Task: estimate the r²SCAN result for interstitial H in the SiO2/Si(110) interface region (1.5 Å into Si from interface 1, 2 Si bonds at q = +1, 1 Si bonds at q = -1) (remark: one site in one model; one charge is only metastable; the same calculation in HSE06 missed its lab check).
Answer: transition level above valence band of Si (+1/0) 0.99 eV